Computed values

| Compound | Symmetry | Theory | E_onset (α = 10 μm⁻¹) [eV] | R at 589 nm [%] | Index of refraction n for 589 nm light | Imaginary part of the refractive index at 589 nm | Index of refraction n for 193 nm light | Imaginary part of the refractive index at 193 nm |
|---|---|---|---|---|---|---|---|---|
| KNa3H4S4 | P1 | r2SCAN meta-GGA | 5.587 | 6.421 | 1.679 | 0.000 | 2.151 | 0.559 |
| Fe₂Si₈As₃P₅ | P1 | r²SCAN+rVV10 | 2.038 | 44.91 | 4.987 | 0.602 | 1.586 | 3.135 |
| HfZrS4 | C2/c | HSE06+D3 | 2.756 | 25.46 | 3.037 | 0.000 | 2.766 | 1.654 |
| Ag₂SiSTe₂ | Cmc2₁ | GGA-PBEsol | 1.359 | 35.11 | 3.529 | 1.115 | 1.599 | 1.906 |